Calculated properties

epsilon-FeSi (P213), P substituting for Si, 25% P by PBE → net μ_spin per cell 1 μB, maximum local spin moment 0.295 μB
rock-salt PbSe (Fm-3m), neutral Se-on-Pb antisite, 32-atom cell by PBEsol (remark: doubtful) → net μ_spin per cell 0.000 μB
YMn2O4 (C2/c), Fe substituting for Mn (site 1 of 2), 12.5% Fe by PBE (remark: not the ground state) → net μ_spin per cell 35 μB, maximum local spin moment 4.395 μB
sodium bismuth disulfide (R-3m), As_S center, 1 in every 14 substituted by LDA (remark: doubtful: the moment doesn't fit the electron count, so bands are partly filled on this k-mesh) → net μ_spin per cell 0.550 μB, maximum local spin moment 0.171 μB